Calculated properties

Compound & Symmetry & System & Functional & Remark & Result \\
\hline
AgAu$_{3}$Sn$_{3}$ & #148 & - & r²SCAN & - & volume 24 Å³/atom \\
HfNTi$_{3}$ & #38 & - & r²SCAN & - & mean distance from Hf to its nearest neighbour 2.216 Å \\
In5P4As & R-3m & (11-20) surface, 3.9 Å film & HSE06 & - & ionization energy 4.8 eV \\
In$_{4}$MnS$_{8}$Sn & #160 & neutral In vacancy (6-fold site), 28-atom supercell & r²SCAN & not the ground state & density of states within about 0.4 eV of the Fermi level 0.105 states/eV per atom; spin polarisation near the Fermi level 7.96 %; net spin moment of the cell 9.854 μB; largest spin moment on one atom 4.465 μB \\